Calculations on one impact of a neutral 35 eV Ar atom on reorganized amorphous Si3N4 network with fluorine and NH present (θ = 0°, impact point 0.1 Å from the uppermost Si atom, impact parameter 0.69 Å to an F at +0.6 Å and 0.10 Å to an Si at −0.8 Å relative to the top, T_s = 0 K) with r2SCAN molecular dynamics (remark: not checked against measurements; a longer run might end differently; one trajectory, not a mean; a learned potential made the glass) yield a count of broken slab bonds among the remaining atoms after relaxation of 4 and a number of bonds formed in the slab between the remaining atoms after relaxation of 5.